[RPBE//rev-vdW-DF2] surface step TaI5* + AlH2* → TaI4* + AlH2I* on the aluminum-terminated (110) face of Al3Ta (remark: a lower minimum lies just before the saddle; further bonds break past the saddle): activation energy relative to the separately adsorbed reactants = 0.18 eV
[rev-vdW-DF2] reaction Ir(EtCp)(chd)* + O* → Ir(cyclo[CH2CHCHCHCHCH])(EtCp)* + OH* on Ir(111) precovered with 7.4 O per nm², 1.61 nm² cell, chd: 1,3-cyclohexadiene (remark: this method missed its lab check on clean surfaces' barriers; includes a transfer of charge that depends on the cell, and is probably overstated; an adsorbed state may be short-lived; the barrier may be too high, as the path starts above the reactants' lowest state): activation energy relative to the separately adsorbed reactants = 0.89 eV
[RPBE//rev-vdW-DF2] the reaction CCH2CH2CH(O)CHC* + O* → CCHCH2CH(O)CHC* + OH* on W(110): activation energy relative to the separately adsorbed reactants = 1.52 eV
[RPBE//rev-vdW-DF2] CH2CHC(O)CHCCHC* + O* -> CHCHC(O)CHCCHC* + OH* on Ru (0001): activation energy relative to the separately adsorbed reactants = 1.64 eV
[r2SCAN+rVV10//rev-vdW-DF2] surface reaction N2H4(ads) + O(ads) → NH2NH(ads) + OH(ads) on Mo(110) bearing 10.7 preadsorbed O per nm², 1.12 nm² cell (remark: the same calculation in rev-vdW-DF2 missed its lab check on clean surfaces' barriers; the layer has a lower arrangement that the search missed; the layer rearranges into a higher form than its reference, and a lower one may exist): activation energy relative to the separately adsorbed reactants = 1.33 eV, reverse activation barrier from the separately adsorbed products = 1.63 eV, transition-state destabilization relative to the clean surface, both energies referenced to the gas (positive = less stable) = 0.84 eV
[rev-vdW-DF2] surface reaction NH* + O* → OH* + N* on the Si-terminated tetragonal WSi2(112) surface (remark: this method missed its lab check; the surface itself rearranges): activation energy relative to the separately adsorbed reactants = 0.71 eV
[r2SCAN+rVV10//rev-vdW-DF2] CH2CHCH2O* + O* -> CH2CHCHO* + OH* on Cu (111) (remark: the same calculation in rev-vdW-DF2 missed its lab check): activation energy relative to the separately adsorbed reactants = 0.88 eV
[optB88-vdW//rev-vdW-DF2] the reaction RuH2(PF3)4* + H* → RuH(PF3)4* + H2* on Al-terminated RuAl(100) (remark: the same calculation in rev-vdW-DF2 missed its lab check): activation energy relative to the separately adsorbed reactants = 0.08 eV
[r2SCAN+rVV10//rev-vdW-DF2] RhCl(PF3)2* + Al* -> Rh(PF3)2* + AlCl* on Rh (211) (remark: the same calculation in rev-vdW-DF2 missed its lab check; a bond is so stretched that an adsorbate may be little more than its pieces; the barrier may be far too high, as the path may not begin at the reactant's lowest pose; only an estimate, as no saddle converged; the slab's lower magnetic state isn't used): activation energy relative to the separately adsorbed reactants = 0.43 eV
[optB88-vdW//rev-vdW-DF2] reaction H2O* + O* → 2 OH* on Si-terminated hexagonal MoSi2(10-11) (remark: the same calculation in rev-vdW-DF2 missed its lab check): activation energy relative to the separately adsorbed reactants = 0.04 eV
[optB88-vdW//rev-vdW-DF2] C2H2* + O* -> CHC* + OH* on Ni (111) (remark: the same calculation in rev-vdW-DF2 missed its lab check): activation energy relative to the separately adsorbed reactants = 1.61 eV
[rev-vdW-DF2] Langmuir–Hinshelwood step cyclo[C(CHCH2)CHCHCHCH](a) + O(a) → cyclo[C(CHCH)CHCHCHCH](a) + OH(a) over Co(0001) (remark: this method missed its lab check): activation energy relative to the separately adsorbed reactants = 1.09 eV
[rev-vdW-DF2] formation of Mo(NH)* and HF* from Mo(NH)F* and H* on the (001) facet of β-Mo2N terminated by both molybdenum and nitrogen (remark: this method missed its lab check; the barrier may be far too high, as the path may not begin at the reactant's lowest pose): activation energy relative to the separately adsorbed reactants = 2.77 eV
[r2SCAN+rVV10//rev-vdW-DF2] the reaction NH3* + F* → NH2* + HF* on N-terminated ε-TaN(10-11) (remark: the same calculation in rev-vdW-DF2 missed its lab check; the saddle has no imaginary mode on a rigid slab; a reactant or product has no intact minimum): activation energy relative to the separately adsorbed reactants = 2.13 eV
[r2SCAN+rVV10//rev-vdW-DF2] the reaction Ti(N(CH3)2)2Cl2* + SiI3* → Ti(N(CH3)2)2Cl* + SiClI3* on Si-terminated C54-TiSi2(111) (remark: the same calculation in rev-vdW-DF2 missed its lab check; a lower path, on which other bonds change too, may exist; further bonds break past the saddle): activation energy relative to the separately adsorbed reactants = 1.73 eV
[RPBE//rev-vdW-DF2] reaction Ti(NH2)F* + H* → Ti(NH2)* + HF* on the N/Ti-terminated TiN(100) surface (remark: freeing the products takes more than this barrier; a much lower path may exist; a reactant or product has no intact minimum): activation energy relative to the separately adsorbed reactants = 2.41 eV
[optB88-vdW//rev-vdW-DF2] reaction Ti(N(CH3)2)2Cl2* + Al* → Ti(N(CH3)2)2Cl* + AlCl* on Al-terminated Al3Ti(110) (remark: the same calculation in rev-vdW-DF2 missed its lab check; a lower path, on which other bonds change too, may exist): activation energy relative to the separately adsorbed reactants = 0.98 eV
[rev-vdW-DF2] the reaction Al(CH3)2* + RhCl(CO)2* → Al(CH3)2Cl* + Rh(CO)2* on Al/Rh-terminated RhAl(110) (remark: this method missed its lab check): activation energy relative to the separately adsorbed reactants = 0.30 eV
[r2SCAN+rVV10//rev-vdW-DF2] surface step TaI5* + SiH3* → TaI4* + SiH3I* on the silicon-terminated (10-12) face of TaSi2 (remark: the same calculation in rev-vdW-DF2 missed its lab check; close to its periodic image, so may depend on the cell's size; the barrier may be far too high, as the path may not begin at the reactant's lowest pose; further bonds break past the saddle): activation energy relative to the separately adsorbed reactants = 1.24 eV
[rev-vdW-DF2] Al(CH3CH(CH2)CH3)3* + Ti(CH3)Cl3* → Al(CH3CH(CH2)CH3)3Cl* + Ti(CH3)Cl2* on the Al-terminated γ-TiAl(110) surface (remark: this method missed its lab check; the saddle is only one stage's, and another may be higher; DFT didn't follow the whole path): activation energy relative to the separately adsorbed reactants = 0.53 eV
[RPBE//rev-vdW-DF2] *Ir(CO)3 + *AlH3Cl → *IrH(CO)3 + *AlH2Cl on the mixed Al/Ir-terminated IrAl(110) surface (remark: a bond is so stretched that an adsorbate may be little more than its pieces): activation energy relative to the separately adsorbed reactants = 0.79 eV
[rev-vdW-DF2] chlorine transfer from adsorbed bis(cyclopentadienyl)scandium chloride to adsorbed Al(CH3)2Cl giving surface-bound ScCp2 and Al(CH3)2Cl2 on Al3Sc(111) terminated by aluminum and scandium (remark: this method missed its lab check; the path may rise further; only an estimate, as no saddle converged; further bonds break past the saddle; the top lies below the separated reactants or products): activation energy relative to the separately adsorbed reactants = 0.36 eV
[r2SCAN+rVV10//rev-vdW-DF2] reaction SiCl* + H* → HCl* + Si* on Si-terminated ZrSi2(021) (axes c < a < b) (remark: the same calculation in rev-vdW-DF2 missed its lab check): activation energy relative to the separately adsorbed reactants = 2.05 eV
[RPBE//rev-vdW-DF2] the reaction Co(tmeda)Cl2* + Al(C2H5)3* → Co(tmeda)Cl* + Al(C2H5)3Cl* on Al/Co-terminated CoAl(110), tmeda: tetramethylethylenediamine (remark: may include the slab's own magnetism; only an estimate, as no saddle converged): activation energy relative to the separately adsorbed reactants = 1.55 eV